Computed values

Calculations on a two-dimensional crystal of scandium trichloride (space group R-3) (2-layer slab) with vdW-DF-C09 yield a calculated smallest direct gap of 3.781 eV. Calculations on ordered Ba0.5Sr0.5Cd (space group Fm-3m) with DFT-PBE yield a volume of 36.3 Å^3/atom. With DFT-HSE06, we obtain for a two-dimensional crystal of diarsenic triselenide (space group P2_1/c) (3-layer slab) a calculated bandgap of 1.71 eV. As measured, bulk As2Se3 (monoclinic, P21/c) has an optical gap of 2.0 eV (single crystal, 10 K, direct-transition fit to absorption edge). With DFT-PBEsol, we obtain for the (010) surface of MgSb2 (space group P21/m) (10.1 Å film) an average distance from each atom to its closest neighbor of 2.857 Å, a slab thickness between the outermost nuclei of 8.379 Å and a minimum atomic pair distance r_min of 2.772 Å. Calculations on W3V (space group Cmmm) with DFT-PBEsol yield a volume of 15.0 Å^3/atom. Calculations on a (11-20)-oriented slab of dicesium oxide (ca. 8 Å thick, outermost cesium exchanged for rubidium) with HSE06@PBE yield a calculated bandgap of 1.64 eV. With MACE-MPA-0 (machine-learned potential), we obtain for YNbO4 (space group P21) (remark: without LO-TO splitting) a highest phonon wavenumber at q = 0 (without LO–TO splitting) of 721 cm⁻¹. As measured, YNbO4 (M fergusonite (monoclinic), C2/c) has a highest zone-centre phonon of 815 cm⁻¹ (powder, Raman-active modes only, Raman spectroscopy). With DFT-PBEsol, we obtain for the (010) surface plane of MoWTa2Si8 (space group Cmm2) (4.0 Å thin film) a density of states within about 0.2 eV of the Fermi energy of 0.989 states/eV per atom. With r²SCAN+D3(BJ), we obtain for a two-dimensional crystal of Sn2ZrHfS8 (space group Pm) (1 layer thick) an energy of cleavage of 0.30 J/m2. With PET-MAD-S 1.6 (machine-learned potential), we obtain for Al3Ga3P2As4 (space group Cm) a ΔE_f of -0.56 eV per atom. Calculations on CsRb3Pd2Bi2As2 (space group Amm2) with SevenNet-l3i5 (machine-learned potential) yield a volume of 37.7 Å^3/atom. With DFT-PBEsol, we obtain for the (100) surface plane of InNi2Sb (space group Pmn2_1) (3.8 Å thin film) a density of states within about 0.2 eV of the Fermi energy of 0.728 states/eV per atom.